DFT results

According to rev-vdW-DF2, one Mn adatom on a bare (010)-oriented NiSi surface (Pnma cell with its shortest axis along b) (remark: the same calculation in r2SCAN+rVV10 missed its lab check on barriers; probably depends on the cell's size; the thin slab distorts; the surface is metastable, as it has a lower form) has an activation energy for surface diffusion by hopping, second-lowest-barrier direction of 1.406 eV. At the r²SCAN+rVV10 level, Ru adatom on Ru(1 ML)/W(110), pseudomorphic (remark: not checked against measurements; a lower route may have been missed; it may sink or react before it hops; the slab's magnetism may be an artefact; the clean slab's structure differs between functionals; the added element's arrangement is assumed) shows an activation energy for surface diffusion by hopping, second-lowest-barrier direction of 1.179 eV and a barrier for replacement of a surface-layer atom by the adatom (exchange process) of 0.250 eV.